Calculated properties

| Crystal | Space group | System | Theory | Result |
|---|---|---|---|---|
| ordered Cs0.5K0.5CaSb | P4mm | - | PET-OMat-S (machine-learned potential) | atomic volume 42.0 Å³/atom |
| B2 cobalt monosilicide | - | under biaxial strain of -1.5% in the (001) plane | DFT (PBEsol) | average DOS within approximately ±0.2 eV of the Fermi level 0.706 states/eV per atom; average Fermi velocity 3.037 10⁵ m/s; spin polarization near the Fermi level -40.30 %; maximum local spin moment 0.476 μ_B; direction-averaged in-plane stress σ_ip (positive for tension) 1.170 GPa |
| SnPt4S10 | C2/m | at 1.5 GPa | PET-OMAD-S+D3(BJ) (machine-learned potential) | atomic volume 16.8 Å³/atom |
| AgCu | P4/mmm | - | EAM (force field) | incompressibility 117 GPa |